Computed values

| compound | symmetry | case | method | result |
|---|---|---|---|---|
| SrLaCo | Cmcm | (100) surface, 7.8 Å film | hybrid DFT (HSE06) | electronic DOS in a window of about ±0.2 eV centered on the Fermi energy 0.632 states/eV per atom; spin polarisation in the vicinity of the Fermi level -6.91 %; maximum local spin moment 1.499 Bohr magnetons |
| orthorhombic Nb5Ru6Ta | Immm, no. 71 | (010) face, 10.3 Å thin film | hybrid DFT (HSE06) | computed energy gap 0.00 eV |